First-principles data

| Compound | System | Method | Remark | Phononic part of the thermal conductivity [W/m-K] | Monoisotopic lattice thermal conductivity [W/m-K] | κ_lat (grain size 100 nm) [W/m-K] | Lattice heat diffusivity [mm²/s] | Constant-volume heat capacity [MJ/(m³ K)] | Heat-capacity-weighted anharmonic linewidth-to-frequency ratio in percent |
|---|---|---|---|---|---|---|---|---|---|
| α-Hf | temp. 600 K | r²SCAN | metallic, and in good metals electrons carry most of the heat; by r2SCAN, their part is 26 W/(m K) at 300 K; the lattice part leaves out scattering by electrons, so may be too high | 8.0 | 8.1 | 6.7 | 4.4 | 1.84 | 1.4 |